Computed values

1. zircon-type hafnium silicate, pair made of a Si-on-Hf antisite and a Si-on-Hf antisite, in its lowest form at each charge: hybrid DFT (HSE06) (remark: not checked against measurements) (0/-2) thermodynamic transition level above the valence band edge 4.05 eV, dε(0/-2)/dP, referenced to the VBM 68 meV/GPa, pressure coefficient of the energy separation from the (0/-2) level up to the CBM -44 meV/GPa